Calculated properties

Task: estimate the r2SCAN with HSE06 band edges result for a Li-on-Ta antisite defect in Li4TaNb3O12 (R3, no. 146) (growth conditions giving the lowest defect formation energy).
Answer: formation energy with Fermi level at valence band top (charge -4) 13.20 eV

Task: estimate the r2SCAN result for the (101) ZnBeO2 surface (I-42d, no. 122) (terminated by half a plane of O over Zn, from the bulk band edges).
Answer: ionization potential 6.07 eV

Q: What does r2SCAN+rVV10 with HSE06 band edges give for C on As's site in K3Ag3As2 (R-3m)?
A: The unpaired electrons (charge 0) is 1 and the unpaired electrons (charge -1) is 0.00.

Task: estimate the r2SCAN with HSE06 band edges result for Cr on Nb's site in fergusonite LaNbO4 (C2/c) (remark: Its formation energy is below zero at every Fermi level, so either the crystal takes up this defect in bulk, or a competing phase that would limit it isn't listed).
Answer: unpaired electrons (charge +1) 0.00, unpaired electrons (charge 0) 1, unpaired electrons (charge -1) 2 and unpaired electrons (charge -2) 3

Task: estimate the r2SCAN with HSE06 band edges result for a P vacancy in chalcopyrite MgGeP2 (remark: further charges may be stable).
Answer: emission width at 300 K (hole capture at charge -1) 0.27 eV

Q: What does r2SCAN with HSE06 band edges give for an O vacancy in MgHfMoO6 (P42nm, no. 102) (crystallographic site 4c, frac. coords. [0.21, 0.21, 0.17]) (remark: further charges may be stable)?
A: The unpaired electrons (charge +2) is 0.00 and the unpaired electrons (charge +1) is 1.

Task: estimate the r2SCAN result for the (101) LuFe2Si2 surface (I4/mmm, no. 139) (terminated by half a plane of Lu over Fe).
Answer: moment within spheres of topmost atoms (Fe) 2.44 μB

Q: What does r2SCAN with HSE06 band edges give for an O vacancy in hexagonal perovskite Ba5Ta4O15 (6i site at (0.16, 0.84, 0.39), under the growth conditions most favorable for the defect) (remark: further charges may be stable)?
A: The formation energy with Fermi level at valence band top (charge +2) is -6.53 eV and the formation energy with Fermi level at valence band top (charge +1) is -2.89 eV.

Q: What does HSE06 give for the (10-10) surface of Ba3Si6O9N4 (P3) (ending in O over SiO, from the bulk band edges)?
A: The ionization potential is 6.87 eV.

Task: estimate the r2SCAN result for a Mg substitutional on In complexed with a Mg substitutional on In in bixbyite In2O3.
Answer: transition level above valence band (0/-2) 0.86 eV

Task: estimate the r2SCAN with HSE06 band edges result for In on Ca's site in Ca3InP3 (Pnma) (site 4c at 0.27 0.25 0.29, in the growth that favours it most).
Answer: formation energy with Fermi level at valence band top (charge +1) 0.19 eV and formation energy with Fermi level at valence band top (charge -1) 2.78 eV

Task: estimate the HSE06 result for a Se substitutional on As complexed with a Zn substitutional on Ga in ZB GaAs.
Answer: binding energy (positive if they attract) (Fermi level at the valence band's top) 0.53 eV, binding energy (positive if they attract) (Fermi level at mid-gap) 0.53 eV, binding energy (positive if they attract) (Fermi level at the conduction band's bottom) 0.53 eV and binding energy (positive if they attract) (between neutral defects) 1.88 eV

Q: What does r2SCAN give for the (110) surface of kalininite (ZnCr2S4) (terminated by half a plane of S over half a plane of Cr, half a plane of S and ZnCrS2, from the bulk band edges)?
A: The ionization potential is 6.28 eV.

Q: What does r2SCAN give for the (001) surface of AgAs3O8 (C2/m) (ending in half a plane of Ag over O)?
A: The tensile surface stress averaged over directions is 0.2 N/m.

Q: What does r2SCAN with HSE06 band edges give for interstitial Zn in ZnS (P3m1, no. 156) (growth conditions giving the lowest defect formation energy) (remark: further charges may be stable)?
A: The formation energy with Fermi level at valence band top (charge +2) is -1.27 eV, the formation energy with Fermi level at valence band top (charge +1) is 1.00 eV and the formation energy with Fermi level at valence band top (charge 0) is 3.36 eV.

Task: estimate the r2SCAN+U result for the (001) surface of Ba2CrO4 (P21/c) (ending in Ba over O, pattern: 2 of 2 that end so).
Answer: surface energy 0.61 J/m²

Task: estimate the r2SCAN result for the (010) surface of Ba5Ru2O9(O2) (C2/c, no. 15) (terminated by Ba (out of Ba3Ru2) over O, 4 O, Ba2Ru2 (out of Ba3Ru2) and 2 O, from the bulk band edges).
Answer: ionization potential 3.34 eV

Task: estimate the r2SCAN+rVV10 result for a statistically disordered mixed crystal of Cr0.048Sn0.952Se2 (P-3m1, no. 164).
Answer: mean nearest neighbour distances (Sn–Se) 2.71 Å and mean nearest neighbour distances (Cr–Se) 2.57 Å

Q: What does HSE06 give for the (10-12) BiNiTeO6 surface (P-31c, no. 163) (terminated by 2 O over 2 O and NiTe, from the bulk band edges)?
A: The ionization potential is 7.48 eV.

Q: What does r2SCAN give for the (001) Ce2O2Te surface (I4/mmm, no. 139) (terminated by half a plane of Te over Ce)?
A: The surface energy is 0.68 J/m².

Q: What does r2SCAN+rVV10 with HSE06 band edges give for a Se-on-Ga antisite defect in CaGa2Se4 (I422, no. 97) (remark: further charges may be stable)?
A: The transition level above valence band (-1/-3) is 1.90 eV and the transition level below conduction band (-1/-3) is 0.73 eV.

Task: estimate the HSE06 result for an Al substitutional on Si complexed with an O interstitial in β-Si3N4.
Answer: binding energy (positive if they attract) (Fermi level at the valence band's top) 0.50 eV and binding energy (positive if they attract) (between neutral defects) 0.52 eV

Q: What does r2SCAN with HSE06 band edges give for a F substitutional on O in Rb2Li14Pb3O14 (Immm, no. 71) (lattice site 8m, reduced coordinates (0.29, 0, 0.25)) (remark: further charges may be stable)?
A: The unpaired electrons (charge +1) is 0.00 and the unpaired electrons (charge 0) is 1.

Q: What does CCSD(T) embedded in RPA+ give for interstitial C (C_i) diffusion in zinc-blende BN (doubly positive) (remark: this method missed its lab check)?
A: The migration barrier (in all three dimensions) is 1.50 eV.

Task: estimate the r2SCAN with HSE06 band edges result for Mg on Dy's site in DyNbO4 (I41/a) (remark: 4f levels left out).
Answer: transition level above valence band (+2/+1) 0.86 eV, transition level below conduction band (+2/+1) 4.59 eV, transition level above valence band (+1/-1) 1.09 eV and transition level below conduction band (+1/-1) 4.37 eV

Q: What does r2SCAN give for the (110) ErFe4Al8 surface (I4/mmm, no. 139) (terminated by 2 Fe over 2 Al and, on the other side, terminated by 2 Al over 2 Al and ErFe2)?
A: The mean surface energy is 2.00 J/m² and the mean tensile surface stress averaged over directions is 0.9 N/m.

Task: estimate the r2SCAN with HSE06 band edges result for a N substitutional on Te in Cu2MgSiTeSe3 (Cm, no. 8) (growth conditions giving the lowest defect formation energy).
Answer: formation energy with Fermi level at valence band top (charge 0) 3.19 eV and formation energy with Fermi level at valence band top (charge -1) 3.27 eV

Q: What does HSE06 give for the (011) Ba6Mg7F26 surface (Immm, no. 71) (terminated by Ba (out of BaF2) over 2 F, from the bulk band edges)?
A: The ionization potential is 8.93 eV.

Task: estimate the r2SCAN result for the (10-14) surface of GaZr2(PO4)3 (R-3c) (ending in ZrO2 over O, from the bulk band edges).
Answer: ionization potential 6.49 eV

Task: estimate the r2SCAN with HSE06 band edges result for a N substitutional on O in AgInW2O8 (P2/c, no. 13) (Wyckoff site 4g, x = 0.38, y = 0.12, z = 0.9).
Answer: emission width at 300 K (electron capture at charge 0) 0.47 eV

Task: estimate the r2SCAN with HSE06 band edges result for interstitial H in MgHgZn2S4 (I-42m) (in the growth that favours it most) (remark: further charges may be stable).
Answer: formation energy with Fermi level in mid gap 1.27 eV

Task: estimate the r2SCAN+U result for the (010) NbVO4 surface (C2/m, no. 12) (terminated by half a plane of NbVO4 over NbVO4).
Answer: calculated gap at face 1.06 eV